First-principles data

r2SCAN meta-GGA run on Zr2NiCu intermetallic [P21/m], (100) slab, film thickness 9.9 Å finished: surface energy per unit area = 2.05 J/m2